1. K$_{3}$Al$_{2}$P$_{3}$O$_{12}$ [Pna2$_{1}$]: r2SCAN+rVV10 bulk modulus B$_{0}$ 37 GPa
2. Pd$_{5}$Te [C2/m]: r2SCAN+rVV10 bulk modulus B$_{0}$ 172 GPa
3. CuTh$_{2}$C$_{2}$ [I4/mmm]: DFT (r2SCAN) bulk modulus B$_{0}$ 126 GPa
4. WTa$_{2}$ [I4/mmm]: DFT (r2SCAN) bulk modulus B$_{0}$ 234 GPa